DFT results

Compound & Method & Remark & Energy difference ΔE per cation relative to the parent oxide crystal [eV] \\
\hline
MoO_x-layered amorphous SiO$_2$/largely crystalline HfO$_2$ stack & DFT (r2SCAN) & a learned potential made the glass & -0.066 \\